First-principles data

Si2H6(ads) → SiH3SiH2(ads) + H(ads) on Mo(321) at a Si precoverage of 5.4 nm⁻² (A = 1.11 nm²) was studied in r²SCAN+rVV10//rev-vdW-DF2 (remark: the same calculation in rev-vdW-DF2 missed its lab check on clean surfaces' barriers; a bond is so stretched that an adsorbate may be little more than its pieces), where its E_a,rev (from separately adsorbed products) equals 0.94 eV.
An S atom (in C2H5S; bonded to C, and to 4 Ti of the surface) of reacted EtSH (split into C2H5S (on Ti) and H (on Ti)) on uncovered (0001) face of titanium (adsorbate coverage of 0.84 per nm²) was studied in r²SCAN ΔSCF on r²SCAN+rVV10 geometries (remark: not checked against measurements; other products may be lower), where its core-level S 2p3/2 binding-energy shift (relative to S bonded to H and C in gaseous EtSH, after adding the adsorbate-free surface's work function) equals -1.92 eV, its initial-state part of the S 2p3/2 shift (relative to S bonded to H and C in gaseous EtSH, after adding the adsorbate-free surface's work function) equals 1.62 eV and its final-state (screening) part of the S 2p3/2 shift (relative to S bonded to H and C in gaseous EtSH, after adding the adsorbate-free surface's work function) equals -3.54 eV.